PBEsol ΔSCF on r2SCAN+rVV10 geometries run on α-quartz SiO2(10-10) with 7.6 vicinal silanols per nm², surface O atom (bonded to H and Si; accepting an H bond from O, donating an H bond to O; 0.3 Å below the surface's top heavy atom; one of 5 alike) (remark: its lab check passed, but had no case like this) finished: core-level O 1s binding energy (from the vacuum level, calibrated to one measured line) = 538.85 eV, core-level O 1s binding-energy shift (relative to the substrate's own line) = 0.77 eV
PBEsol ΔSCF on r2SCAN+rVV10 geometries run on OH-terminated m-HfO2(-111) (terminal OH: 2.3 nm⁻², bridging OH: 2.3 nm⁻²), surface O atom (bonded to 3 Hf, and to Hf of the adsorbate; 1.3 Å below the adsorbate-free surface's top heavy atom) beside the adsorbed product of the step O-Hf(NMe2)3* + H2O → O-Hf(NMe2)2(OH)* + HNMe2 (earlier: Hf(NMe2)4 binds at O-H and loses NMe2 as HNMe2), surface coverage 0.76 nm⁻² (remark: its lab check passed, but had no case like this; the product may have lower forms) finished: core-level O 1s binding energy (from the vacuum level of the adsorbate-free surface, calibrated to one measured line) = 535.37 eV, core-level O 1s binding-energy shift (relative to the substrate's own line) = 0.02 eV